Calculated properties

crystal	symmetry	case	theory	remark	result
MoNi2	I4/mmm	-	HSE06	-	density of states within about 0.2 eV of the Fermi energy 0.595 states/eV per atom; average Fermi velocity 5.676 10⁵ m/s
Hf3MoRu2	P4/mmm	(110) face, t_film = 9.1 Å	optB88-vdW	-	E_vac − EF 4.72 eV
Sc2Te3	C2/m	(010) face, t_film = 6.1 Å	r2SCAN+SOC	-	VBM depth below vacuum 4.96 eV
LaCo3CuC	P6/mmm	P_C center, substituted fraction x = 1/6	PET-MAD-S 1.6 (machine-learned potential)	-	ΔE_sub -1.01 eV
Au5Ag6Ga	Immm	-	r2SCAN+SOC	doubtful: it includes the strain energy of another functional's geometry	heat of formation -0.07 eV/atom
Sc6As2P3S	P-1	Ti substituting for Sc (next to 1 As, 3 P and 2 S), 1 in 18	HSE06	-	density of states within about 0.4 eV of the Fermi energy 0.193 states/eV per atom
sulphotsumoite (Bi3Te2S)	-	Al substitutional on Bi (next to 3 S), 1 in 18	rVV10	-	calculated energy gap between occupied and unoccupied states 0.000 eV
La4YAu5	P4/mmm	-	PBEsol	without LO-TO splitting	highest Γ-point phonon frequency 146 cm-1
La3Pt2NiZnSn2	Amm2	(010) face, t_film = 19.4 Å	HSE06	doubtful: it includes the strain energy of another functional's geometry	E_surf 1.04 J m-2
BaAuGa	P213	(001) face, t_film = 10.4 Å	HSE06	-	density of states within about 0.2 eV of the Fermi energy 0.434 states/eV per atom
VCdI4	-	neutral Va_Cd center in a sheet, 36-site supercell	PBEsol	-	net magnetic moment of the simulation cell (spin only) 16 μB; maximum local spin moment 2.558 μB
Li2PdI6	P-31m	freestanding sheet, 2L	HSE06+D3	-	VBM depth below vacuum 6.64 eV
ordered PbSe0.8Te0.2	Immm	(001) face, t_film = 10.9 Å	LDA	-	E_vac − EF 4.66 eV
RhPt5	Cmmm	(100) face, t_film = 3.9 Å	r2SCAN	-	E_vac − EF 5.70 eV
La2Pt3NiIn2	P3m1	(11-20) face, t_film = 11.4 Å	optB88-vdW	doubtful: it includes the strain energy of another functional's geometry	E_surf 1.20 J m-2
V6AuSi	Pm-3	neutral V-on-Si antisite, 32-atom cell	r2SCAN	-	mean outward NN displacement Δr around the defect 0.017 Å; max. displacement of host atoms 0.020 Å